We ran HSE06 on a F(i) center in Aurivillius-phase strontium bismuth tantalate (Cmc21, orthorhombic) (remark: this charge state isn't settled) and found that its r_min(F–Ta), charge state q = -1 is 2.10 Å.